{"compound": "LaPt5/4H-SiC(000-1)", "method": "r2SCAN with HSE06 band edges", "remark": "this method failed its lab check", "Schottky barrier to the conduction band [eV]": 1.22, "Schottky barrier to the valence band [eV]": 1.92}